Calculated properties

Task: estimate the harmonic transition-state theory on optB88-vdW//rev-vdW-DF2 result for the reaction Ru(cymene)(chd)* → Ru(cyclo[C(CH(CH3)2)CHCHC(CH2)CHCH])(chd)* + H* on Ru(0001) precovered with 5.7 NH per nm² (1.59 nm² cell, chd: 1,3-cyclohexadiene, cymene: p-cymene) (remark: the same calculation in rev-vdW-DF2 missed its lab check on clean surfaces' barriers; any barrier to entering the layer is left out; may be too fast, as any rise to the separated fragments isn't counted).
Answer: log10(s$_{r}$) at 300 °C, with s$_{r}$ the reactive sticking coefficient without blocking by the layer -1.2

Task: estimate the harmonic transition-state theory on optB88-vdW//rev-vdW-DF2 result for the reaction Mo(PhEt)2* → Mo(cyclo[C(CHCH3)CHCHCHCHCH])(PhEt)* + H* on Mo(110) precovered with 9.1 H per nm² (1.75 nm² cell, PhEt: ethylbenzene) (remark: the same calculation in rev-vdW-DF2 missed its lab check on clean surfaces' barriers; any barrier to entering the layer is left out; may be too fast, as any rise to the separated fragments isn't counted).
Answer: log10(s$_{r}$) at 300 °C, with s$_{r}$ the reactive sticking coefficient without blocking by the layer 0.0

Task: estimate the harmonic transition-state theory on RPBE//rev-vdW-DF2 result for the reaction Ir(EtCp)(cod)* → Ir(cyclo[C(CHCH3)CHCHCHCH])(cod)* + H* on Ir(111) precovered with 0.6 (EtCp) per nm² (1.61 nm² cell, cod: 1,5-cyclooctadiene) (remark: any barrier to entering the layer is left out; may be too fast, as any rise to the separated fragments isn't counted).
Answer: log10(s$_{r}$) at 300 °C, with s$_{r}$ the reactive sticking coefficient without blocking by the layer -19.3

Task: estimate the harmonic transition-state theory on rev-vdW-DF2 result for C$_{2}$H$_{4}$* → CH$_{2}$CH* + H* on Rh(111) already carrying 4.0 × 10¹⁴ CH/cm² (1.01 nm² of surface per periodic cell) (remark: this method missed its lab check on clean surfaces' barriers; any barrier to entering the layer is left out).
Answer: log10(s$_{r}$) at 300 °C, with s$_{r}$ the reactive sticking coefficient without blocking by the layer 0.0